First-principles data

formula	space group	method	net magnetization [μ_B/atom]
Sc3Zr2Sn3	P63/mcm, no. 193	r2SCAN	0.00
CrAsTe3	P3m1, no. 156	r2SCAN+rVV10	0.00
MoPt2Al7	P4mm, no. 99	r2SCAN	0.00
LaScS3	Pnma	r2SCAN+rVV10	0.00
Mn2PdO4	P21/c, no. 14	r2SCAN+rVV10	0.00
Ta2VRh	Fm-3m, no. 225	r2SCAN	0.00
ordered Na0.25Li0.75F	R-3m, no. 166	r2SCAN	0.00
AgSH	P213	r2SCAN	0.00